First-principles data

a neutral F atom interacting with a neutral Au atom in vacuum (lowest-energy state found, with respect to the isolated atoms) was studied in scalar-relativistic PBE0 (remark: not checked against measurements), where its interaction potential at an internuclear distance of 0.25 Å equals 6846.2 eV, its interaction potential at an internuclear distance of 0.3 Å equals 4398.1 eV, its interaction potential at an internuclear distance of 0.35 Å equals 2944.5 eV, its interaction potential at an internuclear distance of 0.4 Å equals 2051.8 eV, its interaction potential at an internuclear distance of 0.45 Å equals 1471.1 eV and its interaction potential at an internuclear distance of 0.5 Å equals 1071.4 eV.

a neutral O atom interacting with a neutral Ni atom in vacuum (lowest-energy state found, with respect to the isolated atoms) was studied in scalar-relativistic Hartree-Fock (remark: not checked against measurements), where its interaction potential at an internuclear distance of 0.4 Å equals 885.2 eV, its interaction potential at an internuclear distance of 0.45 Å equals 611.5 eV, its interaction potential at an internuclear distance of 0.5 Å equals 428.8 eV, its interaction potential at an internuclear distance of 0.6 Å equals 223.1 eV, its interaction potential at an internuclear distance of 0.7 Å equals 125.4 eV and its interaction potential at an internuclear distance of 0.8 Å equals 74.45 eV.

a neutral Al atom interacting with a neutral Co atom in vacuum (lowest-energy state found, with respect to the isolated atoms) was studied in scalar-relativistic PBE0 (remark: not checked against measurements), where its interaction potential at an internuclear distance of 0.45 Å equals 950.1 eV, its interaction potential at an internuclear distance of 0.5 Å equals 699.8 eV, its interaction potential at an internuclear distance of 0.6 Å equals 403.4 eV, its interaction potential at an internuclear distance of 0.7 Å equals 245.5 eV, its interaction potential at an internuclear distance of 0.8 Å equals 147.9 eV and its interaction potential at an internuclear distance of 0.9 Å equals 88.16 eV.

Within scalar-relativistic Hartree-Fock, a neutral W atom interacting with a neutral Pt atom in vacuum (lowest-energy state found, with respect to the isolated atoms) (remark: not checked against measurements; lacks spin-orbit coupling, which matters here) is found to have an interaction potential at an internuclear distance of 1.8 Å of 6.596 eV, an interaction potential at an internuclear distance of 2 Å of 2.235 eV and an interaction potential at an internuclear distance of 2.2 Å of 0.546 eV.

a neutral Mg atom interacting with a neutral Ta atom in vacuum (lowest-energy state found, with respect to the isolated atoms) was studied in scalar-relativistic LDA (remark: not checked against measurements; lacks spin-orbit coupling, which matters here), where its interaction potential at an internuclear distance of 2.6 Å equals -0.761 eV.

a neutral In atom interacting with a neutral Xe atom in vacuum (lowest-energy state found, with respect to the isolated atoms) was studied in scalar-relativistic CCSD(T) (remark: not checked against measurements), where its interaction potential at an internuclear distance of 2 Å equals 8.650 eV, its interaction potential at an internuclear distance of 2.2 Å equals 4.581 eV, its interaction potential at an internuclear distance of 2.4 Å equals 2.433 eV, its interaction potential at an internuclear distance of 2.6 Å equals 1.278 eV, its interaction potential at an internuclear distance of 2.8 Å equals 0.651 eV and its interaction potential at an internuclear distance of 3 Å equals 0.311 eV.

a neutral Mg atom interacting with a neutral Y atom in vacuum (lowest-energy state found, with respect to the isolated atoms) was studied in scalar-relativistic LDA (remark: not checked against measurements), where its interaction potential at an internuclear distance of 3 Å equals -0.453 eV.

a homonuclear pair of neutral germanium atoms in isolation (lowest-energy state found, with respect to the isolated atoms) was studied in scalar-relativistic CCSD(T) (remark: not checked against measurements), where its interaction potential at an internuclear distance of 1.3 Å equals 24.42 eV, its interaction potential at an internuclear distance of 1.4 Å equals 14.82 eV, its interaction potential at an internuclear distance of 1.5 Å equals 8.513 eV, its interaction potential at an internuclear distance of 1.6 Å equals 4.361 eV, its interaction potential at an internuclear distance of 1.8 Å equals -0.039 eV and its interaction potential at an internuclear distance of 2 Å equals -1.948 eV.

Within scalar-relativistic MP2, a neutral He atom interacting with a neutral W atom in vacuum (lowest-energy state found, with respect to the isolated atoms) (remark: not checked against measurements; lacks spin-orbit coupling, which matters here) is found to have an interaction potential at an internuclear distance of 2 Å of 0.630 eV, an interaction potential at an internuclear distance of 2.2 Å of 0.398 eV, an interaction potential at an internuclear distance of 2.4 Å of 0.250 eV, an interaction potential at an internuclear distance of 2.6 Å of 0.153 eV, an interaction potential at an internuclear distance of 2.8 Å of 0.089 eV and an interaction potential at an internuclear distance of 3 Å of 0.049 eV.

Within scalar-relativistic PBE0, an isolated pair of neutral Ne and I atoms (lowest electronic state found, relative to the separate atoms) (remark: not checked against measurements) is found to have an interaction potential at an internuclear distance of 0.5 Å of 1029.7 eV, an interaction potential at an internuclear distance of 0.6 Å of 594.5 eV, an interaction potential at an internuclear distance of 0.7 Å of 368.1 eV, an interaction potential at an internuclear distance of 0.8 Å of 233.5 eV, an interaction potential at an internuclear distance of 0.9 Å of 145.8 eV and an interaction potential at an internuclear distance of 1 Å of 90.95 eV.

Within scalar-relativistic LDA, a neutral Xe atom interacting with a neutral Os atom in vacuum (lowest-energy state found, with respect to the isolated atoms) (remark: not checked against measurements) is found to have an interaction potential at an internuclear distance of 0.4 Å of 8688.1 eV, an interaction potential at an internuclear distance of 0.45 Å of 6029.9 eV, an interaction potential at an internuclear distance of 0.5 Å of 4335.6 eV, an interaction potential at an internuclear distance of 0.6 Å of 2406.8 eV, an interaction potential at an internuclear distance of 0.7 Å of 1386.8 eV and an interaction potential at an internuclear distance of 0.8 Å of 822.8 eV.

Within scalar-relativistic CCSD(T), a neutral In atom interacting with a neutral Ta atom in vacuum (lowest-energy state found, with respect to the isolated atoms) (remark: not checked against measurements; lacks spin-orbit coupling, which matters here) is found to have an interaction potential at an internuclear distance of 1.1 Å of 173.2 eV, an interaction potential at an internuclear distance of 1.2 Å of 114.0 eV, an interaction potential at an internuclear distance of 1.3 Å of 75.66 eV, an interaction potential at an internuclear distance of 1.4 Å of 50.56 eV, an interaction potential at an internuclear distance of 1.5 Å of 33.97 eV and an interaction potential at an internuclear distance of 1.6 Å of 22.88 eV.

Within scalar-relativistic Hartree-Fock, a neutral He atom interacting with a neutral Kr atom in vacuum (lowest-energy state found, with respect to the isolated atoms) (remark: the same calculation in r2SCAN missed its lab check on noble gases' repulsion below 80 eV) is found to have an interaction potential at an internuclear distance of 1.3 Å of 10.85 eV, an interaction potential at an internuclear distance of 1.4 Å of 7.984 eV, an interaction potential at an internuclear distance of 1.5 Å of 5.833 eV, an interaction potential at an internuclear distance of 1.6 Å of 4.231 eV, an interaction potential at an internuclear distance of 1.8 Å of 2.189 eV and an interaction potential at an internuclear distance of 2 Å of 1.112 eV.

Within scalar-relativistic CCSD(T), an isolated pair of neutral Al and Zn atoms (lowest electronic state found, relative to the separate atoms) (remark: not checked against measurements) is found to have an interaction potential at an internuclear distance of 0.2 Å of 7449.2 eV, an interaction potential at an internuclear distance of 0.25 Å of 4717.8 eV, an interaction potential at an internuclear distance of 0.3 Å of 3082.7 eV, an interaction potential at an internuclear distance of 0.35 Å of 2090.6 eV, an interaction potential at an internuclear distance of 0.4 Å of 1458.3 eV and an interaction potential at an internuclear distance of 0.45 Å of 1045.3 eV.

Within scalar-relativistic Hartree-Fock, a neutral Ti atom interacting with a neutral Pd atom in vacuum (lowest-energy state found, with respect to the isolated atoms) (remark: not checked against measurements) is found to have an interaction potential at an internuclear distance of 1.2 Å of 46.07 eV, an interaction potential at an internuclear distance of 1.3 Å of 29.08 eV, an interaction potential at an internuclear distance of 1.4 Å of 18.38 eV, an interaction potential at an internuclear distance of 1.5 Å of 11.73 eV, an interaction potential at an internuclear distance of 1.6 Å of 7.609 eV and an interaction potential at an internuclear distance of 1.8 Å of 3.228 eV.

a neutral S atom interacting with a neutral Re atom in vacuum (lowest-energy state found, with respect to the isolated atoms) was studied in scalar-relativistic PBE0 (remark: not checked against measurements), where its interaction potential at an internuclear distance of 0.25 Å equals 11043.6 eV, its interaction potential at an internuclear distance of 0.3 Å equals 7037.9 eV, its interaction potential at an internuclear distance of 0.35 Å equals 4709.7 eV, its interaction potential at an internuclear distance of 0.4 Å equals 3264.0 eV, its interaction potential at an internuclear distance of 0.45 Å equals 2304.1 eV and its interaction potential at an internuclear distance of 0.5 Å equals 1654.5 eV.